Computed values

r2SCAN+U+rVV10 predicts that Rb6V3Br14 (P3, trigonal) has a shortest V–Br distance of 2.38 Å and a shortest Rb–Br distance of 3.25 Å.
r²SCAN predicts that AgCd2PuO6 (R3, rhombohedral) has a shortest Pu–O distance of 2.02 Å, a shortest Cd–O distance of 2.22 Å and a shortest Ag–O distance of 2.30 Å.